rhombohedral dibismuth tritelluride in R-3m, iridium at the bismuth position
functional: r2SCAN+rVV10
Bader charge of the Ir atom (defect charge 0): -0.20 e

amorphous InZnO_x (In/Zn = 1/3), O atom (neighbours Zn at 1.92 Å (which has 4 O), Zn at 1.96 Å (3 O), In at 2.12 Å (5 O), Zn at 2.27 Å (3 O); 2.71 Å from the defect) at interstitial H (charge -1; as H on metal; nearest metals Zn at 1.6 Å, Zn at 1.7 Å, In at 3.0 Å, Zn at 3.0 Å and In at 3.1 Å)
functional: DFT (r2SCAN)
remark: such values missed their lab check; a learned potential made the glass; the structure isn't a minimum in HSE06; usually not the lowest form at this charge
quadrupole coupling C_Q of ¹⁷O: 3.62 MHz
field-gradient asymmetry η: 0.50

zinc impurity at the CSL Σ3 (112)[1-10] symmetric tilt boundary in face-centred cubic iridium, most stable site, one solute atom per 0.72 nm²
functional: DFT (r2SCAN)
shortest Zn-Ir distance from the solute: 2.68 Å
Bader charge of the Zn solute: 0.69 e
Voronoi volume of the Zn solute: 14.3 Å³

clean zincblende ZnS(110), etch step *Zn + *SH + HBr(g) → *Zn-Br + H2S(g) (HBr turning SH into H2S; once the site has reacted with 1 HBr), 1.22 nm² cell
functional: r2SCAN+rVV10
remark: the saddle may be that of another motion
zero-point correction to the activation barrier (from the adsorbed state): 0.05 eV
zero-point correction to the transition-state energy (relative to the separated reactants): 0.06 eV

amorphous InZnO_x (In/Zn = 1/1), Zn atom (neighbours O at 1.85, 1.93 and 2.02 Å; H at 1.86 Å; nearest metal Zn at 2.84 Å; 1.86 Å from the defect) at an O vacancy holding one H (charge +1; as H on metal; the missing O was bonded to 1 In and 3 Zn; nearest metals In at 1.8 Å, Zn at 2.1 Å, Zn at 2.3 Å, Zn at 3.1 Å and Zn at 3.3 Å)
functional: HSE06 on r2SCAN geometries
remark: such values missed their lab check; a learned potential made the glass; includes a lasting rearrangement of the glass
quadrupole coupling C_Q of ⁶⁷Zn: -32.6 MHz
field-gradient asymmetry η: 0.63

zinc-blende ZnSe in F-43m, Sc on Zn's site, in its lowest form at each charge
functional: DFT (r2SCAN)
remark: not checked against measurements
relaxation volume (charge +1, Fermi level at the valence band top): 14.8 Å³
relaxation volume (charge +1, Fermi level at the conduction band bottom): 25.3 Å³
slope of the formation energy with tensile biaxial strain in the (001) plane (charge +1, Fermi level at the valence band top): -50 meV/%
slope of the formation energy with tensile strain under uniaxial stress along [110] (charge +1, Fermi level at the valence band top): -25 meV/%

c-boron nitride, carbon–vacancy complex (C_{B}–v_{B}), charge +1, spin 3/2, about Cs symmetry, nucleus: B with 4 N at 1.53 to 1.57 Å, 3.08 Å from the atom with the most spin, mean of 2 alike
functional: PBEsol on HSE06 geometries
isotropic ¹¹B hyperfine coupling a: -4.41 MHz
axial ¹¹B hyperfine coupling b (A∥ = a + 2b): 0.92 MHz
net spin on the atom (in its Voronoi cell): 0.001 electrons

Al3Sc (scandium trialuminide) in Pm-3m, L12 structure, in hydrostatic tension
functional: DFT (r2SCAN)
remark: past the first instability in r2SCAN
shortest Al-Al distance (among the unstrained crystal's neighbours, at the highest stress): 3.29 Å
longest Al-Al distance (among the unstrained crystal's neighbours, at the highest stress): 3.29 Å
shortest Al-Sc distance (among the unstrained crystal's neighbours, at the highest stress): 3.29 Å
longest Al-Sc distance (among the unstrained crystal's neighbours, at the highest stress): 3.29 Å

cubic yttrium sesquioxide, manganese interstitial
functional: DD-RSH-CAM
distance from the Mn atom to its nearest neighbour, O (charge -2): 1.85 Å
distance from the Mn atom to its nearest neighbour, O (charge -3): 1.84 Å

amorphous Ga2O3, Ga atom (bonded to 6 O; 2.54 Å from the defect) at interstitial H (charge +1; as a hydroxyl; nearest metals Ga at 2.5 Å, Ga at 2.5 Å, Ga at 2.6 Å, Ga at 2.8 Å and Ga at 2.8 Å)
functional: HSE06 on r2SCAN geometries
remark: such values missed their lab check; a learned potential made the glass
quadrupole coupling C_Q of ⁷¹Ga: -10.4 MHz

amorphous SiO2 of ordinary density, built by bond switching, one HF molecule, at one cell's bottleneck, in a ring of 7 Si and 7 O atoms, centred 2.38 Å from the nearest atom of the undisturbed glass, closest contact H to O 1.57 Å
functional: r2SCAN on r2SCAN+rVV10 geometries
remark: not checked against measurements; the glass is a bond-switching model
barrier to permeation (highest point of the easiest path through the glass, relative to the free gas): -0.04 eV
barrier to diffusion (highest point of the easiest path through the glass, relative to the lowest site): 0.44 eV

monolayer ZrS2 on a polar monolayer of CuInP2Se6, √3×√3 on 1×1 cells, rotated by 30°, the polar layer strained to fit, as the polar layer's dipole switches from away from ZrS2 to toward it
functional: optB86b-vdW
remark: not checked against measurements; rough, as the gap is nearly or fully closed
change in the electrostatic potential step (vacuum above minus below): 0.585 V
change in the valence band offset (ZrS2's edge minus the polar layer's): -0.255 eV
change in the conduction band offset (ZrS2's edge minus the polar layer's): -0.273 eV
change in the mean electrostatic potential at ZrS2's atoms relative to the polar layer's: 0.266 V